DFT results

When gaseous RuBr2(CO)4⁺ (doublet, cation of: dibromotetracarbonylruthenium) is calculated with ωB97X-D3(BJ), the spin population of each coordinated CO from Hirshfeld analysis is 0.00.